First-principles data

a-In18Ge14Se68 was studied in r2SCAN (remark: a learned potential made the glass), where its total dielectric constant (electronic + ionic) equals 12.450.